First-principles data

4H-carborundum (No. 186), Si–H complex (Si_C–H_i), h configuration on the C sublattice, M(q = +1) = 0 μ_B, M(q = 0) = 1 μ_B, with the q = +1 state metastable / DD-r²SCAN (remark: one charge is never the lowest (negative U); from an extrapolated curve; such values missed their lab check) / reorganisation energy λ for q = 0, starting at the q = +1 equilibrium geometry: 1.55 eV
monoclinic hafnium dioxide, C–Sn complex (CO–SnHf), on O bonded to 3 Hf at 2.08 Å on average, magnetization 1 μB per cell at charge +1 and 2 μB per cell at charge 0 / HSE06 (remark: one charge is never the lowest (negative U); the spin is unsure; such values missed their lab check) / reorganisation energy λ for q = +1, starting at the q = 0 equilibrium geometry: 2.51 eV
elemental silicon, Sn–F complex (Sn_Si–F_i), total spin moment of 0 μB in the +1 charge state and 1 μB in the 0 charge state, with a metastable structure in the +1 charge state / HSE06 (remark: it has rearranged away from the named sites; one charge is never the lowest (negative U); the pair isn't bound at some charges; from an extrapolated curve; such values missed their lab check) / reorganisation energy λ for q = 0, starting at the q = +1 equilibrium geometry: 0.09 eV / Huang–Rhys factor in charge state 0, starting from the geometry of charge state +1: 8.6
α-aluminium oxide, interstitial Ni (Ni_i), total magnetic moment 2 μB for q = +2 and 1 μB for q = +1 / HSE06 (remark: such values missed their lab check) / reorganisation energy λ for q = +2, starting at the q = +1 equilibrium geometry: 1.53 eV / Huang–Rhys factor in charge state +2, starting from the geometry of charge state +1: 20 / ħΩ (charge +2, +2/+1 configuration coordinate): 70 meV / reorganisation energy λ for q = +1, starting at the q = +2 equilibrium geometry: 1.53 eV / Huang–Rhys factor in charge state +1, starting from the geometry of charge state +2: 20 / ħΩ (charge +1, +2/+1 configuration coordinate): 68 meV